DFT results

Within OFR2, V2MoSi [Ama2, no. 40] is found to have a theoretical E_gap of 0.0 eV.

Y2SiGeO7 [P43, no. 78] was studied in DFT-LDA, where its theoretical E_gap equals 4.4 eV.